Simulation summary

When La4Ni8AgPtSb6 (I-42m) is calculated with SevenNet-0 (machine-learned potential), the frequency of the lowest Γ-point optical mode (negative values denote imaginary frequencies) is -31.71 cm-1.